DFT results

r²SCAN predicts that BaPtSb (space group P-6m2, #187) has a net spin moment of 0.00 Bohr magnetons per atom.
r2SCAN+rVV10 predicts that CaBiI (space group C2/m, #12) has a net spin moment of 0.00 Bohr magnetons per atom.
r²SCAN gives Ti<sub>4</sub>C<sub>3</sub>N (space group Cmmm, #65) a net spin moment of 0.00 Bohr magnetons per atom.
r2SCAN+rVV10 predicts that K<sub>4</sub>Au<sub>2</sub>O (space group I4/mmm, #139) has a net spin moment of 0.00 Bohr magnetons per atom.
LAK predicts that LiMg<sub>8</sub>Ag<sub>7</sub>Sb<sub>8</sub> (space group I-4m2, #119) has a net spin moment of 0.00 Bohr magnetons per atom.
r²SCAN predicts that BeGeN<sub>2</sub> (space group Pmc2<sub>1</sub>, #26) has a net spin moment of 0.00 Bohr magnetons per atom.
r2SCAN+rVV10 gives Ta<sub>3</sub>VRu<sub>2</sub> (space group Cmmm, #65) a net spin moment of 0.00 Bohr magnetons per atom.
r2SCAN+rVV10 gives LiIO<sub>2</sub>F<sub>2</sub> (space group P2<sub>1</sub>, #4) a net spin moment of 0.00 Bohr magnetons per atom.
r²SCAN predicts that Zr<sub>3</sub>Ga (space group I-42m, #121) has a net spin moment of 0.00 Bohr magnetons per atom.
r2SCAN+rVV10 gives K<sub>16</sub>ZrPb<sub>12</sub>O<sub>4</sub> (space group P-43n, #218) a net spin moment of 0.00 Bohr magnetons per atom.
r²SCAN predicts that LuTaN<sub>2</sub> (space group P6<sub>3</sub>/mmc, #194) has a net spin moment of 0.00 Bohr magnetons per atom.
r2SCAN+rVV10 gives Ba<sub>2</sub>BiBrCl<sub>6</sub> (space group Immm, #71) a net spin moment of 0.00 Bohr magnetons per atom.
r2SCAN+rVV10 gives CdZnSi2As4 (space group I-4) a net spin moment of 0.00 Bohr magnetons per atom.
r2SCAN+rVV10 predicts that HgMo<sub>3</sub>Se<sub>6</sub> (space group P-6m2, #187) has a net spin moment of 0.00 Bohr magnetons per atom.
r²SCAN predicts that CaCuO<sub>3</sub> (space group Pm-3m, #221) (remark: the magnetic order is undecided) has a net spin moment of 0.05 Bohr magnetons per atom.
rev-vdW-DF2 predicts that Zr<sub>5</sub>Te<sub>2</sub> (space group I4/mmm, #139) has a net spin moment of 0.00 Bohr magnetons per atom.
r²SCAN predicts that Ba3Al2Si2 (space group Immm) has a net spin moment of 0.00 Bohr magnetons per atom.
HSE06+D3 predicts that ordered Sn<sub>0.5</sub>Ge<sub>0.5</sub> (space group P6<sub>3</sub>mc, #186) has a net spin moment of 0.00 Bohr magnetons per atom.
r2SCAN+rVV10 gives BaSn<sub>3</sub>I<sub>8</sub> (space group R-3m, #166) a net spin moment of 0.00 Bohr magnetons per atom.
r2SCAN+rVV10 gives Li<sub>2</sub>MnZr<sub>2</sub>Br<sub>12</sub> (space group P-31m, #162) (remark: the magnetic order is undecided) a net spin moment of 0.29 Bohr magnetons per atom.
optB86b-vdW predicts that barium iodate (space group R3, #146) has a net spin moment of 0.00 Bohr magnetons per atom.
r²SCAN gives Be2ThF8 (space group I-4m2) a net spin moment of 0.00 Bohr magnetons per atom.
r²SCAN predicts that tetragonal CsAuCl<sub>3</sub> perovskite (space group I4/mmm, #139) has a net spin moment of 0.00 Bohr magnetons per atom.
r²SCAN gives L10 MnIr a net spin moment of 0.00 Bohr magnetons per atom.
r²SCAN predicts that PrB6 (space group Pm-3m) (remark: 4f moments left out) has a net spin moment of 0.00 Bohr magnetons per atom.
r²SCAN predicts that Sr2RhTaO6 (space group I4/m) has a net spin moment of 0.00 Bohr magnetons per atom.
HSE predicts that Na2Pd(CN)4 (space group I-4) has a net spin moment of 0.00 Bohr magnetons per atom.
r²SCAN predicts that LiCuBeSi (space group F-43m, #216) has a net spin moment of 0.00 Bohr magnetons per atom.
r²SCAN gives SrPtRh2O6 (space group C2/c) a net spin moment of 0.00 Bohr magnetons per atom.
r2SCAN+rVV10 predicts that Rb<sub>2</sub>MgGeS<sub>4</sub> (space group C2, #5) has a net spin moment of 0.00 Bohr magnetons per atom.
r²SCAN predicts that Y<sub>4</sub>ScSi<sub>3</sub> (space group P-31m, #162) has a net spin moment of 0.00 Bohr magnetons per atom.
r²SCAN gives ScVC<sub>2</sub> (space group R-3m, #166) a net spin moment of 0.00 Bohr magnetons per atom.